gaseous Sn(nBu)Cl2⁻, singlet, anion of: butyldichlorotin
functional: ωB97X-D3(BJ)
zero-point vibrational energy: 3.361 eV

gaseous RhI(CO)2, name: dicarbonyliodorhodium
functional: ωB97X-D3(BJ)
zero-point vibrational energy: 0.474 eV
smallest harmonic wavenumber: 61 cm⁻¹
highest harmonic vibrational frequency: 2208 cm⁻¹

gaseous HfCl2(NH2)⁻, singlet, anion of: amidodichlorohafnium
functional: ωB97X-D3(BJ)
zero-point vibrational energy: 0.680 eV
smallest harmonic wavenumber: 57 cm⁻¹
highest harmonic vibrational frequency: 3634 cm⁻¹

gaseous HfCl3(OPh)⁺, doublet, cation of: trichloro(phenoxo)hafnium
functional: ωB97X-D3(BJ)
zero-point vibrational energy: 2.673 eV

gaseous GeCl3(acac)⁺, doublet, rearranged, cation of: (acetylacetonato)trichlorogermane
functional: ωB97X-D3(BJ)
zero-point vibrational energy: 3.151 eV

gaseous CoCl(CO)3⁺, quartet, cation of: tricarbonylchlorocobalt
functional: ωB97X-D3(BJ)
remark: a ground state's spin is unsure
zero-point vibrational energy: 0.647 eV
smallest harmonic wavenumber: 52 cm⁻¹
highest harmonic vibrational frequency: 2347 cm⁻¹

gaseous TaMe2, name: dimethyltantalum
functional: ωB97X-D3(BJ)
zero-point vibrational energy: 1.830 eV

gaseous Ir(CO)(N2)⁻, singlet, anion of: carbonyl(dinitrogen)iridium
functional: ωB97X-D3(BJ)
zero-point vibrational energy: 0.434 eV
smallest harmonic wavenumber: 68 cm⁻¹
highest harmonic vibrational frequency: 2230 cm⁻¹

gaseous PtCl2(CO)2⁻, doublet, anion of: dicarbonyldichloroplatinum
functional: ωB97X-D3(BJ)
zero-point vibrational energy: 0.469 eV
smallest harmonic wavenumber: 51 cm⁻¹
highest harmonic vibrational frequency: 2147 cm⁻¹

gaseous AlCl2(NiPr2)⁻, doublet, anion of: dichloro(diisopropylamido)aluminium
functional: ωB97X-D3(BJ)
zero-point vibrational energy: 5.392 eV

gaseous MoF5(SH)⁻, doublet, anion of: pentafluoro(sulfanyl)molybdenum
functional: ωB97X-D3(BJ)
zero-point vibrational energy: 0.554 eV
smallest harmonic wavenumber: 101 cm⁻¹
highest harmonic vibrational frequency: 2747 cm⁻¹